{"formula": "Cl substituting for Mo at the coincidence interface of tetragonal MoSi2(110) with Si-terminated 3C-SiC(111)", "case": "one solute atom per 0.71 nm², matched at 4:9 surface cells, rotated by 0.1°, SiC strained by -2% and -2.3%", "xc": "RPBE", "remark": "not checked against measurements; an idealized interface, with no sites tried inside the SiC; the solute relaxes over 1 Å off that site", "impurity segregation energy at the most favourable site with respect to a substitutional lattice site in bulk MoSi₂ (negative = exothermic) [eV]": -3.75}
{"formula": "aqueous conversion of [Zr(C4H3O6)(OH)(H2O)3] (pentagonal bipyramidal, singlet, ligand bound by 1 alcohol O and 2 carboxyl O, protonated at alcohol O) to [Zr(C4H4O6)(OH)2(H2O)] (octahedral, singlet, ligand bound by 1 alcohol OH and 2 carboxyl O, protonated at alcohol O and coordinated alcohol O)", "case": "balanced by liquid water; ligand, in any protonation state: L-tartrate", "xc": "ωB97M-V/SMD//B3LYP-D4 with no outer waters", "remark": "not checked against measurements", "standard free energy change ΔG° at 25 °C [kJ mol⁻¹]": 6.7}
{"formula": "NiAl", "sg": "Pm3̄m", "case": "pure shear stress on the (123) plane in the [111̄] direction", "xc": "r²SCAN", "normal strain εn across the shear plane at γ = 21% [%]": -0.2, "normal strain εn across the shear plane at γ = 24.5% [%]": 0.4, "normal strain εn across the shear plane at γ = 27% [%]": 1.0, "normal strain εn across the shear plane at γ = 28% [%]": 1.3, "normal strain εn across the shear plane at γ = 29.8% [%]": 1.7, "normal strain εn across the shear plane at γ = 31.5% [%]": 2.2}
{"formula": "amorphous In₂O₃ (a-In₂O₃)", "case": "O atom (bonded to 4 In; 2.60 Å from the defect) at interstitial H (charge -1; as H on metal; nearest metals In at 1.8 Å, In at 1.9 Å, In at 3.2 Å, In at 3.3 Å and In at 3.4 Å)", "xc": "r²SCAN", "remark": "such values missed their lab check; a learned potential made the glass; usually not the lowest form at this charge; includes a lasting rearrangement of the glass; the sign means little, as η is near 1", "C_Q(¹⁷O) [MHz]": 1.42, "asymmetry ηQ of the quadrupole coupling tensor": 0.97}
{"formula": "bare TiN(100)", "case": "reaction Hf(NMe2)4 → Hf(NMe2)3* + NMe2* (dissociative adsorption), 1.16 nm² cell", "xc": "r2SCAN+rVV10", "remark": "crowded by its periodic images; its electronic state is in doubt", "difference in zero-point energy between the transition state and the adsorbed state [eV]": -0.01, "ΔE_ZPE of the TS with respect to the separated reactants [eV]": -0.02}
{"formula": "polar orthorhombic (Pca21) Hf₀.₅Zr₀.₅O₂ with Sr on 3.12% of the cation sites and compensating vacancies on 1.56% of the O sites", "case": "single-domain (001) epitaxial film at -2% in-plane biaxial strain, single Zr₁₆Hf₁₅SrO₆₃ SQS, 1 ∥ long axis, 3 ∥ polarization defined relative to the fluorite phase", "xc": "r2SCAN+rVV10", "remark": "not checked against measurements", "elastic stiffness C11 [GPa]": 437, "elastic stiffness C22 [GPa]": 378, "elastic stiffness C33 [GPa]": 400, "elastic stiffness C23 [GPa]": 140, "elastic stiffness C13 [GPa]": 139, "elastic stiffness C12 [GPa]": 191}
{"formula": "amorphous Si3N4 with 4.3 NH2 and 4.3 NH per nm²", "case": "reaction [C5H7O2]* + RuO4 → [C5H7O2]O2RuO2* at a full inhibitor layer of acetylacetone (enol) (bound by Hacac + NH2* → C5H7O2* + NH3; 3.4 per nm²), less one molecule per cell,, 1.16 nm² cell", "xc": "r2SCAN+rVV10", "remark": "not checked against measurements; an unconfirmed saddle; its edge-sharing tetrahedra may be unusually reactive; one patch of a glass that a learned potential made; the slab has a lower form", "ETS − E(separated reactants) [eV]": -0.27, "activation energy Ea referenced to the adsorbed state [eV]": 0.35}
{"formula": "amorphous In-Ga-Zn oxide (In:Ga:Zn = 2:1:1)", "case": "18 O atoms (those within 4 Å of the defect) at an O vacancy holding one H (charge -1; as H on metal; the missing O was bonded to 1 Ga and 2 Zn; nearest metals Zn at 1.6 Å, Ga at 1.6 Å, Zn at 2.2 Å, Zn at 2.6 Å and In at 3.3 Å)", "xc": "r²SCAN", "remark": "not checked against measurements; a learned potential made the glass; the structure isn't a minimum in HSE06; it may ionize in a larger cell; metals trap two of the electrons, and in HSE06 such forms are almost never as stable as charge +1; without the cell's charged background, about 0.2 eV higher per unit of positive charge", "average initial-state O 1s BE shift vs. the same atoms in the defect-free cell [eV]": -0.11}
{"formula": "Si(100)-(2×1), with one Br on each dimer atom", "case": "etch step (*Si)2(*SiBr)SiBr + HBr(g) → (*Si)2SiBr2 + *SiHBr (HBr breaking the Si-Si dimer bond), 1.18 nm² cell", "xc": "r2SCAN+rVV10", "Si-Br separation at the saddle point (bond formed in the reaction) [Å]": 3.26, "Si-H separation at the saddle point (bond formed in the reaction) [Å]": 1.74, "bromine-hydrogen distance in the transition-state geometry, for the bond that breaks [Å]": 1.99, "Si-Si interatomic distance at the saddle point, a bond the reaction breaks [Å]": 2.91, "lower bound for the TS imaginary mode (magnitude) [cm-1]": 536}
{"formula": "amorphous InGaZnO4 (cooled at 270 K/ps)", "case": "O atom (bonded to 2 In and 2 Zn; to 1 In and 2 Zn without the defect; 1.82 Å from the defect) at an O vacancy holding two H (charge +2; as one H on metal and a hydroxyl; the missing O was bonded to 1 In, 1 Ga and 2 Zn; nearest metals Ga at 1.8 Å, Zn at 2.1 Å, In at 2.3 Å, Zn at 2.5 Å and Zn at 3.3 Å)", "xc": "LAK on r2SCAN geometries", "remark": "such values missed their lab check; a learned potential made the glass; the sign means little, as η is near 1", "C_Q(¹⁷O) [MHz]": -2.17}
{"formula": "isolated ZrO₂(111) slab of 3 cation planes built from the cubic P4̄3m phase", "case": "adsorbates: none, symmetry: constrained", "xc": "PBEsol on r2SCAN+rVV10 geometries", "remark": "not checked against measurements; keeps its phase only while its symmetry is held", "surface energy σ (mean of both faces) [J m⁻²]": 1.13, "energy measured from that of the bulk P21/c monoclinic structure [meV per cation]": 631.4, "magnitude of the vacuum-level offset between the two faces [eV]": 0.05}
{"formula": "fluorine incorporated in place of oxygen in an amorphous oxide of In, Ga and Zn in the atomic ratio 1:2:1", "case": "Fermi energy at the conduction band edge, ½F₂ and ½O₂ reference states, O site formerly bound to Ga (1.85 Å), Zn (1.94 Å), In (2.27 Å)", "xc": "HSE06 (relaxed in HSE06)", "remark": "a learned potential made the glass; not checked against measurements; one site in one model", "formation energy of the defect in the +1 charge state [eV]": -0.92, "formation energy of the defect in the -1 charge state [eV]": 0.32}
{"formula": "clean CaO(100) surface", "case": "reaction Ca* + BCl3(g) → [1 B in Ca's place, with 1 Cl adsorbed]* + CaCl2(g) at a top Ca atom (originally bonded to 5 O), 1.37 nm² surface cell", "xc": "RPBE//r2SCAN+rVV10", "remark": "not checked against measurements", "reaction energy for the conversion step [eV]": -1.48}
{"formula": "Ge(100)-(2×1), with one OH and one H on each dimer, and every OH on the same side of the row", "case": "band of the skeletal bend at Mo bonded to Cl and three O (mixed with the skeletal bend at Ge bonded to three Ge and O; the lower in wavenumber of 2 such; one mode per cell) at the reacting site after the step O-H* + MoO2Cl2 → O-MoO2Cl* + HCl, 1.3 nm² cell", "xc": "GGA-PBEsol", "remark": "the product may have lower forms", "vibrational frequency in the harmonic approximation [cm-1]": 300}
{"formula": "antipolar orthorhombic (Pbca) HfO2 with Fe on 6.25% of the cation sites and compensating vacancies on 1.56% of the O sites", "case": "stress-free, one quasi-random Hf30Fe2O63 cell", "xc": "GGA-PBEsol", "remark": "not checked against measurements", "calculated band-gap energy (counting any defect levels) [eV]": 0.99}
{"formula": "(112) symmetric tilt grain boundary about the [11̄0] axis in θ-CuAl₂, with Si replacing Al", "case": "number of solute atoms per unit GB area = 1.21 nm⁻²", "xc": "LAK + Landauer transport", "remark": "the same calculation in r2SCAN missed its lab check on pure metals' clean boundaries; may include another fault beside the boundary; a lower structure may exist; may not be converged", "RA_doped − RA_clean [fΩ m²]": 0.054, "Sharvin-corrected specific resistance [fΩ m²]": 0.666, "mean electron reflection probability [%]": 39.3, "specific Landauer conductance (per unit area) [×10¹⁵ S/m²]": 0.5907}
{"formula": "interstitial Pd in amorphous TiN", "case": "initially placed in the largest voids and relaxed, averaged over sites", "xc": "r²SCAN", "remark": "a learned potential made the glass", "net Bader charge on Pd in the relaxed resting position [e]": -0.54, "Bader volume of Pd at its equilibrium site [Å3]": 18.8, "Pd magnetic moment at the energy minimum [μB]": 0.0, "relaxed NN distance around Pd [Å]": 2.21}
{"formula": "aqueous cleavage of the Sn-O bond of Sn(OH)3-OSi(OH)3 (a cluster model of a silicate of Sn) by water", "case": "microsolvated by 3 additional waters, hydrolysis in pure water", "xc": "r2SCAN-D4/SMD//B3LYP-D4", "remark": "this method missed its lab check; rough, as its top isn't a saddle; the metal has fewer neighbors than in many solids, so may react far more easily than its film; the metal may hold too few waters; ωB97M-V's barriers on metals are below measured ones; forms with a further bridge, which can be much lower, were left out", "overall free-energy barrier ΔG‡ (25 °C, largest climb from the reactants or any earlier minimum) [kJ mol⁻¹]": 43.2, "log10 of the Eyring rate constant per bond (s⁻¹) in pure water at 25 °C": 5.2}
{"formula": "free-standing (011) slab of polar orthorhombic (Pca21) HfO₂ with 8 cation layers", "case": "P ∥ c, 5 H₂O(ads) per face, 37 Å² cell", "xc": "PBEsol on r2SCAN+rVV10 geometries", "remark": "the same calculation in r2SCAN+rVV10 missed its lab check; includes the effect of the field from its faces' net charge; rough, as the bare film leaves this phase", "total-energy change on adsorption per H₂O added to the pristine slab (negative if stabilizing) [eV]": -0.975}
{"formula": "amorphous TiO₂ film surface with an areal OH density of 4.1/nm²", "case": "reaction Ru(tmm)(CO)3 → Ru(tmm)(CO)2* + CO (Ru(tmm)(CO)3 = tricarbonyl(trimethylenemethane)ruthenium) at a full inhibitor layer of ethanol (bound by EtOH + OH* → C2H5O* + H2O; 4.1 per nm²), in-plane cell area 1.46 nm², pressure of the gas 10 Pa", "xc": "transition-state theory on r2SCAN+rVV10", "remark": "not checked against measurements; one patch of a glass that a learned potential made; with estimated vibrations", "log10 of the frequency factor for reaction of the adsorbed molecule in s⁻¹ at 250 °C": 12.7, "log10 of the rate constant from the adsorbed state in s⁻¹ at 250 °C": -6.6}
{"formula": "(101) face of alpha-cristobalite SiO₂ carrying 4.9 hydroxyls per square nanometre as single silanols", "case": "N atom (in C6H19AlN3; bonded to 2 C and Al) of reacted Al(NMe2)3 (turned into C6H19AlN3 (with H from the slab, on O)), adsorption density 0.61 nm⁻²", "xc": "r2SCAN ΔSCF on r2SCAN+rVV10 geometries", "remark": "not checked against measurements; other products may be lower", "binding-energy shift of the N 1s photoelectron peak relative to N attached to 2 C and one Al in gaseous tris(dimethylamino)alane [eV]": -0.17, "initial-state part of the N 1s shift (relative to N bonded to 2 C and Al in gaseous Al(NMe2)3) [eV]": 0.26, "final-state (screening) part of the N 1s shift (relative to N bonded to 2 C and Al in gaseous Al(NMe2)3) [eV]": -0.43}
{"formula": "C", "sg": "Fd3̄m", "case": "substitutional F impurity, spin state with total moment 0 μB for defect charge +1 and 1 μB for defect charge 0", "xc": "r²SCAN", "remark": "such energies were too low in their lab check", "vertical transition energy for radiative electron capture, initial charge state +1 [eV]": 3.38, "vertical photoionisation energy for electron release from charge state 0 [eV]": 3.64, "vertical emission energy for radiative hole capture at charge state 0 [eV]": 0.72, "vertical photoionization energy for hole emission from charge state +1 [eV]": 0.98}
{"formula": "Ti-doped polar orthorhombic Hf₀.₅Zr₀.₅O₂ (Pca2₁) with Ti on 3.12% of cation sites", "case": "σ = 0, Zr₁₆Hf₁₅TiO₆₄ SQS (one configuration), homogeneous P reversal through P4_2/nmc", "xc": "r2SCAN+rVV10", "average displacement of the anions with respect to the cations [Å]": 0.570, "effective charge per anion over the polarisation reversal path [e]": -1.96}
{"formula": "Cl on O's site in amorphous In-Ga oxide (In:Ga = 3:1)", "case": "at an O site originally bonded to Ga at 1.97 Å, In at 2.12 Å, In at 2.19 Å, In at 2.32 Å, Fermi level at the conduction band minimum, against ½Cl2 and ½O2", "xc": "DD-PBE0", "remark": "a learned potential made the glass; not checked against measurements; one site in one model", "formation energy of the defect in the +1 charge state [eV]": 2.14}